DFT results

rutile TiO2, Ca_Ti
functional: DD-RSH-CAM
off-centre displacement of the Ca atom at charge 0: 0.32 angstrom